Computed values

The band of the Hf-O stretch of O bonded to three Hf and Si (one mode per cell) at the reacting site after the step O-H* + Si(nPr)Cl3 → O-Si(nPr)Cl2* + HCl on hydroxylated monoclinic HfO2(-111), with 2.3 terminal OH and 2.3 bridging OH per nm² (1.3 nm² cell) was studied in rev-vdW-DF2 (remark: the product may have lower forms), where its mean bond length ⟨r⟩ of the stretching bonds equals 2.321 angstrom.

Within r2SCAN+rVV10, the band of the Hf-O stretch of O bonded to Hf and Zr (mixed with the Zr-O stretch of O bonded to Hf and Zr; one mode per cell) at the reacting site after the step Zr-O-H* + HfCl4 → Zr-O-HfCl3* + HCl (earlier: ZrCl4 binds at O-H and loses Cl as HCl, then H2O replaces the grafted group's Cl with OH, releasing HCl (three times)) on α-cristobalite SiO2(101) surface with 4.9 single silanol groups per nm² (supercell cross-section 1.6 nm²) (remark: the product may have lower forms) is found to have a mean bond length ⟨r⟩ of the stretching bonds of 1.953 angstrom and a Cartesian spring constant between the bonded atoms along the internuclear axis of 17.4 eV/Å².

The band of the antisymmetric C-H stretch of CH3 bonded to Mo and Si (2 modes per cell) at the reacting site before the step F* + SiMe3* → SiMe3F (earlier: SiMe3F dissociates at its bond to F) on pristine Mo(110) (supercell cross-section 1.1 nm²) was studied in rev-vdW-DF2, where its mean bond length ⟨r⟩ of the stretching bonds equals 1.102 angstrom.

Within DFT-PBEsol, the band of the N-C stretch of CH3 bonded to N (mixed with the C-C stretch of CH3 bonded to C; the lower in wavenumber of 2 such; 3 modes per cell) at the reacting site after the step Hf(NEtMe)4 → Hf(NEtMe)3* + NEtMe* on bare Si(100), with buckled dimers (p(2×2)) (1.2 nm² cell) (remark: the product may have lower forms) is found to have a mean bond length ⟨r⟩ of the stretching bonds of 1.458 angstrom.

The band of the Si-N stretch of NH2 bonded to Si (mixed with the motion of the slab's own bonds; 6 modes per cell) at the reacting site before the step N-H* + HfCl4 → N-HfCl3* + HCl on NH2/NH-terminated β-Si3N4(10-10) (4.5 NH2 nm⁻², 4.5 NH nm⁻²) (supercell cross-section 1.3 nm²) was studied in r2SCAN+rVV10, where its mean bond length ⟨r⟩ of the stretching bonds equals 1.729 angstrom, its Cartesian spring constant between the bonded atoms along the internuclear axis equals 19.7 eV/Å² and its relative weight of the specified vibration in the band equals 77 %.

Within DFT-PBEsol, the band of the symmetric C-H stretch of CH3 bonded to C (one mode per cell) at the reacting site after the step Pt(MeCp)Me3 → Pt(MeCp)Me2* + Me* on (2×2)-O/Ru(0001), 0.25 ML in hcp hollow sites (supercell cross-section 1.0 nm²) (remark: the product may have lower forms) is found to have a mean bond length ⟨r⟩ of the stretching bonds of 1.104 angstrom.

Within DFT-PBEsol, the band of the Ga-O stretch of O bonded to Ga and Si (mixed with the antisymmetric Si-Cl stretch of Cl bonded to Si; the lower in wavenumber of 2 such; one mode per cell) at the reacting site after the step O-H* + O-Si(SiCl3)Cl2* → (O)2Si(SiCl3)Cl* + HCl (earlier: Si2Cl6 binds at O-H and loses Cl as HCl; SiCl3 = trichlorosilyl) on InGaZnO4 (amorphous, surface OH: 6.9 nm⁻²) (supercell cross-section 1.2 nm²) (remark: one small patch, and a learned potential made the glass; another conformer than in r2SCAN+rVV10; the product may have lower forms) is found to have a mean bond length ⟨r⟩ of the stretching bonds of 1.830 angstrom.

Within DFT-PBEsol, the band of the S-H stretch of weakly hydrogen-bonded SH bonded to three Zn (one mode per cell) at the reacting site before the step S-H* + HfCl4 → S-HfCl3* + HCl on one-third dissociated H2S monolayer on zinc-blende ZnS(110) (one molecule per surface Zn, fragments SH and H) (supercell cross-section 1.2 nm²) is found to have a mean bond length ⟨r⟩ of the stretching bonds of 1.373 angstrom.

The band of the Si-H stretch of SiH bonded to three Ge (one mode per cell) at the reacting site before the step Si-H* + Hf(NEtMe)4 → Si-Hf(NEtMe)3* + HNEtMe on hydrogen-terminated Si0.5Ge0.5(100) (2×1 reconstruction, one hydrogen atom at each end of every dimer) (supercell cross-section 1.2 nm²) was studied in DFT-PBEsol (remark: one random arrangement of the alloy), where its mean bond length ⟨r⟩ of the stretching bonds equals 1.506 angstrom.

The band of the C-H stretch of CH bonded to two C, Ir and Ru (one mode per cell) at the reacting site after the step Ru(EtCp)2 → C14H17Ru* + H* (Ru(EtCp)2 dissociates at a C-H bond of an ethyl's CH3) on pristine Ir(111) (supercell cross-section 1.0 nm²) was studied in r2SCAN+rVV10 (remark: the product may have lower forms), where its mean bond length ⟨r⟩ of the stretching bonds equals 1.140 angstrom and its Cartesian spring constant between the bonded atoms along the internuclear axis equals 19.9 eV/Å².

Within DFT-PBEsol, the band of the antisymmetric N-H stretch of hydrogen-bonded NH2 bonded to Al and Hf (one mode per cell) at the reacting site after the step N-H* + N-Hf(NH2)3* → (N)2Hf(NH2)2* + NH3 (earlier: HfCl4 binds at N-H and loses Cl as HCl, then NH3 replaces the grafted group's Cl with NH2, releasing HCl (three times)) on AlN(10-10), with one NH2 on each top Al and one H on each top N (0.9 nm² cell) (remark: the product may have lower forms) is found to have a mean bond length ⟨r⟩ of the stretching bonds of 1.038 angstrom.

The band of the symmetric C-H stretch of CH3 bonded to O (2 modes per cell) at the reacting site after the step O-H* + SiPh(OMe)3 → O-SiPh(OMe)2* + MeOH on hydroxylated α-Al2O3(0001) surface with 15.3 bridging OH groups per nm² (supercell cross-section 1.4 nm²) was studied in DFT-PBEsol (remark: the product may have lower forms), where its mean bond length ⟨r⟩ of the stretching bonds equals 1.105 angstrom.

Within r2SCAN+rVV10, the band of the Ge-N stretch of N bonded to two C and Ge (one mode per cell) at the reacting site after the step SiMe3(NMe2) → SiMe3* + NMe2* on clean Ge(100)-p(2×2) with buckled dimers (supercell cross-section 1.3 nm²) (remark: the product may have lower forms) is found to have a mean bond length ⟨r⟩ of the stretching bonds of 1.872 angstrom, a Cartesian spring constant between the bonded atoms along the internuclear axis of 13.8 eV/Å² and a relative weight of the specified vibration in the band of 60 %.

Within DFT-PBEsol, the band of the antisymmetric Ru-C stretch of CH bonded to two C and Ru (2 modes per cell) at the reacting site after the step RuCp2 → Ru(C5H5)* + C5H5* on pristine Cu(111) (supercell cross-section 0.9 nm²) (remark: the product may have lower forms) is found to have a mean bond length ⟨r⟩ of the stretching bonds of 2.146 angstrom.